HSE06 predicts that substitutional indium on the aluminum site in YAP (YAlO₃) (In doping level: 12.5%) has a cell length a of 5.420 Å, a lattice parameter b of 7.445 Å, a unit cell dimension c of 5.208 Å, a ⟨dNN⟩ (dopant site, 6-fold coordination) of 2.093 Å and a change in average atomic volume of 3.721 %.